Computed values

[r2SCAN+rVV10] polar o-Hf0.5Zr0.5O2 with 3.12% of the cations replaced by Ca and 1.56% of the O sites left vacant as compensation, (001) layer biaxially strained by -2%, one Zr16Hf15CaO63 quasirandom cell, no configurational averaging: average Born effective charge of Ca = 2.56 e, average Born effective charge of Hf = 5.22 e, average Born effective charge of Zr = 5.31 e, average Born effective charge of O = -2.63 e
[r2SCAN-D4//PBE0-D3(BJ)] gas-phase reaction CF3CHO → CF3 + HCO (remark: not checked against measurements): ΔH_298K of reaction = 317.7 kJ mol⁻¹
[r2SCAN+rVV10 on rev-vdW-DF2 geometries] clean (-111) surface of monoclinic HfO2, ordered monolayer of the thiol C6H5F9S (R-SH → RS* + H*, R = 1H,1H,2H,2H-perfluorohexyl, H* on a surface anion), molecules packed at 3.44 per nm², 3 to a cell (remark: this kind of calculation missed its lab check; such changes were mostly too negative; protons moved, so the layer isn't quite the equation's product): work function change upon coating (vacuum level shift, no band bending) = 0.19 eV
[TASK on r2SCAN+rVV10 geometries] a shorted capacitor of wurtzite Al0.67Sc0.33N (0001) between Ti-ended TiN(111) electrodes, 8 cation planes thick, ordered alloy with zigzag chains of the rarer cation, rock-salt TiN strained to fit the film, abrupt single-domain model, with 1/3 N removed for each outermost cation at its top interface, at the bottom electrode (remark: the same calculation in r2SCAN+rVV10 missed its lab check; the electrode is strained by up to 5.6%; includes any change in the interface's bonding): ΔΦB for electrons (P away from electrode − P toward electrode) = -1.30 eV
[RPBE + Boltzmann transport with electron-phonon scattering] L12 Ir3Ti in Pm-3m, #221 (remark: the same calculation in r2SCAN missed its lab check): phonon contribution to the electrical resistivity at 295 K = 13.5 μΩ-cm, carrier mean free path of the electrons at 295 K, as the ρλ product over the electron-phonon resistivity = 5.87 nm
[r2SCAN-D4//ωB97X-D3(BJ)] the gas-phase dissociative ionization e⁻ + InMe2I → InMe2⁺ + I + 2 e⁻ (remark: not checked against measurements): 0 K thermochemical threshold energy = 9.05 eV
[r2SCAN+rVV10] Si(001)-2×1 surface without adsorbates, gain peak (mostly the Ge-H stretch of GeH bonded to three Si) in the infrared difference spectrum (after less before, reacting groups only, field normal to the surface, 20 cm-1 line width) of the step AsH3(g) → AsH2* + H* (at neighbouring atoms of two dimers in one row (bare Ge and bare Ge)), in-plane cell area of 2.4 nm² (remark: not checked against measurements; this method's intensities are noisy on Si and Ge, and weak ones by twofold or more; the product may have lower forms): IR band strength gained per cell, quoted for a single line with the same peak height = 10 km/mol
[binary-encounter-Bethe (BEB) theory on Hartree-Fock orbitals with an ωB97M-V threshold] gaseous ZrCp(OH)2, name: (cyclopentadienyl)dihydroxozirconium (remark: not checked against measurements; Hartree-Fock's electronic state may differ from DFT's): ⟨σ_ion v⟩ for Maxwellian electrons at kT_e = 2 eV = 1.5e-15 m³/s, ⟨σ_ion v⟩ for Maxwellian electrons at kT_e = 3 eV = 7e-15 m³/s, ⟨σ_ion v⟩ for Maxwellian electrons at kT_e = 5 eV = 3.2e-14 m³/s, ⟨σ_ion v⟩ for Maxwellian electrons at kT_e = 10 eV = 1.4e-13 m³/s
[r2SCAN-D4//ωB97X-D3(BJ)] gas-phase ion-pair formation e⁻ + IrCp(PH3) → IrCp⁻ + PH3⁺ + e⁻ (remark: not checked against measurements): 0 K thermochemical threshold energy = 10.99 eV
[r²SCAN] Ga2O3 with an amorphous structure, Ga atom (neighbours O at 1.87, 1.88, 1.92, 1.94 and 2.22 Å; nearest metal Ga at 2.81 Å; 2.31 Å from the defect) at an O vacancy (charge +2; the missing O was bonded to 3 Ga; nearest metals Ga at 2.2 Å, Ga at 2.3 Å, Ga at 2.7 Å, Ga at 3.3 Å and Ga at 3.8 Å) (remark: not checked against measurements; a learned potential made the glass; without the cell's charged background, about 0.2 eV higher per unit of positive charge; with the core hole its sign may differ): Ga 1s binding energy shift in the initial-state approximation, relative to the Ga mean in the pristine film = 0.58 eV, initial-state Ga 1s core-level binding energy shift relative to the same atom in the defect-free structure = 0.67 eV
[r2SCAN+rVV10] polar orthorhombic (Pca21) Hf0.5Zr0.5O2 with Ga on 12.5% of the cation sites and Ta on 12.5% of the cation sites, stress-free, one quasi-random Hf12Zr12Ga4Ta4O64 cell, single domain, axis 1 the long one and 3 along the polarization as counted from fluorite (remark: not checked against measurements): C44 = 76 GPa, C55 = 67 GPa, C66 = 104 GPa
[HSE06 on r2SCAN geometries] amorphous In-Ga-Zn oxide (In:Ga:Zn = 10:1:1), In atom (bonded to 5 O; 2.67 Å from the defect) at interstitial H (charge -1; as H on metal; nearest metals In at 1.8 Å, In at 2.7 Å, In at 2.7 Å, In at 3.1 Å and In at 3.1 Å) (remark: such values missed their lab check, which had only other elements; a learned potential made the glass; usually not the lowest form at this charge): ¹¹⁵In C_Q = 234 MHz
[PBEsol on HSE06 geometries] disilicon dinitride oxide in Cmc21, #36, pair made of a B atom occupying a Si lattice site and an interstitial H atom, charge +1, spin 1/2, about C1 symmetry, nucleus: Si with 1 O at 1.61 Å and 3 N at 1.69 to 1.80 Å, 1.8 Å from the atom with the most spin: N↑ − N↓ in the atom's Voronoi cell = -0.001 electrons
[transition-state theory on optB88-vdW//r2SCAN+rVV10] bare Ru(0001), tetrakis(ethylmethylamido)hafnium adsorbed on a full inhibitor layer of acetylacetone (enol) (bound by Hacac → C5H7O2* + ½ H2; 2.5 per nm²), less one molecule per cell,, 1.57 nm² cell (remark: not checked against measurements; with estimated vibrations): Arrhenius activation energy of molecular desorption at 250 °C = 1.35 eV, log10 of the molecular desorption rate constant in s⁻¹ at 150 °C = 4.4, log10 of the molecular desorption rate constant in s⁻¹ at 250 °C = 7.5, log10 of the molecular desorption rate constant in s⁻¹ at 350 °C = 9.5
[B2GP-PLYP-D3(BJ)//ωB97X-D3(BJ)] CCl2 + I⁻ channel of DEA to gaseous CCl2I (remark: not checked against measurements): 0 K thermochemical threshold energy = -1.21 eV
[PBEsol ΔSCF on HSE06 geometries] Al2O3 on (0001)-oriented Al0.25Ga0.75N, O atom (bonded to 3 Al at 1.71 to 1.87 Å; 2.7 Å from the defect's centre; 5.2 Å into the amorphous Al2O3 from the interface at the Ga face (0001) of Al0.25Ga0.75N) at an O vacancy (charge +1; spin moment 1 μB; 3.2 Å into the amorphous Al2O3 from the interface at the N face (000-1) of Al0.25Ga0.75N) in a stack (remark: atoms' shifts narrowly missed their lab check; one small model of the interface; the glass has partly ordered; the mean of any spin-split line): O 1s core-electron binding energy shift (ΔCEBE), zeroed at the interior average of the amorphous Al2O3 film without the defect = 0.81 eV
[HSE06] interstitial Cl in a stack of monoclinic ZrO2(010) between TiN(001) electrodes with 5.5 more O per nm², 2.3 Å from the electrode's outer plane at interface 1, 9.2×10¹³ per cm² (remark: one site in one model): electrons donated by the defect to the electrode (Bader) = -0.54, Bader partial charge of Cl = -0.66 e
[RPBE] Cu6 cluster on Cu(111), unreacted adsorbed state (remark: the same calculation in r2SCAN+rVV10 missed its lab check): energy of the heaped or upright form less the flat-lying form = 0.29 eV
[LDA] Y-doped wurtzite GaN with Y on 16.7% of cation sites, (0001) film, in-plane biaxial strain -2%, a single quasi-random Ga40Y8N48 configuration, best (lowest) unconstrained path found for reversing P in 48 f.u. (remark: not checked against measurements): energy barrier for polarization reversal = 98.1 meV per formula unit
[rev-vdW-DF2] H2* cracking to 2 atomic H* on a CoSi(100) slab with an Co/Si mixed termination: H–H separation in the transition state of the bond undergoing scission = 1.97 Å, magnitude of the imaginary frequency at the transition state in the rigid-slab approximation = 355 cm-1, net atomic Bader charges summed over the adsorbate in the transition state = -0.35 e, change in forward activation energy on including zero-point energy = -0.11 eV
[r2SCAN-D4//ωB97X-D3(BJ)] the reactant complex of the gas-phase ligand exchange WOF4 + AlH(CH3)2 → WH(O)F3 + Al(CH3)2F, singlet (remark: not checked against measurements): ΔH_298 with respect to the isolated reactants = -109.7 kJ mol⁻¹
[ωB97X-D3(BJ)] gaseous Zn(SH)2⁺, doublet, cation of: bis(sulfanyl)zinc: min. Zn-S distance (centre to ligand) = 2.116 Å, longest Zn(center)–S(ligand) distance = 2.293 Å, sulfur–zinc–sulfur angle = 178 deg
[optB88-vdW//r2SCAN+rVV10] amorphous TiO2 surface with an OH density of 4.1 nm⁻², HfCl4 adsorbed on a full inhibitor layer of (dimethylamino)trimethylsilane (bound by SiMe3(NMe2) + H* → SiC3H9* + C2H7N; 3.4 per nm²), less one molecule per cell,, A = 1.46 nm² per cell (remark: not checked against measurements; includes a rearrangement of the surface; one patch of a glass that a learned potential made): adsorption energy for molecular (undissociated) adsorption, negative if favourable = -1.61 eV
[PBEsol ΔSCF on r2SCAN+rVV10 geometries] bare RuAl(110), C atom (bonded to H and 2 C; one of 2 alike) of intact adsorbed Pt(MeCp)Me3, coverage 1.00 per nm² (remark: its lab check passed, but had no case like this; partly dissociated, with a bond stretched by over 18%; at best metastable, as a reacted form is lower): C 1s XPS peak position on a Fermi-referenced binding-energy scale calibrated with one measured line = 283.65 eV